First-principles data

With rev-vdW-DF2, we obtain for Co3NiB4 [Pm] (remark: doubtful: it includes the strain energy of another functional's geometry) a ΔH_mix relative to CoB (Pnma) and NiB (Pnma) of -2.868 meV atom⁻¹.